In the lab, Tm2S3 (cubic) shows a band gap of 2.43 eV. Calculations on Tm2S3 (thulium sesquisulfide) (space group P2_1/m) with DFT-HSE06 (remark: 4f levels left out) yield a computed band gap of 1.98 eV.